DD-PBE0 on HSE06 geometries predicts that the V_Ga-F_i complex in alpha-gallium mononitride (charge +1, spin 3/2, about C3v symmetry, nucleus: Ga with 4 N at 1.92 to 1.94 Å, 1.92 Å from the atom with the most spin, mean of 6 alike) (remark: a state with opposed spins is lower; the ground state is unsure) has a C_Q(⁶⁹Ga) of 9.71 MHz and a site spin magnetisation (Voronoi-cell integration) of -0.004 electrons.